Simulation summary

DFT-r2SCAN run on Ba₂ScF₈ (C2/m, no. 12) finished: electron effective mass m* = 5.90 m₀
DFT-r2SCAN run on Hf₂NiAs (P2₁/m, no. 11) finished: reflectance (λ = 450 nm) = 39 %, reflectance (λ = 550 nm) = 42 %, reflectance (λ = 633 nm) = 45 %, reflectance (λ = 650 nm) = 45 %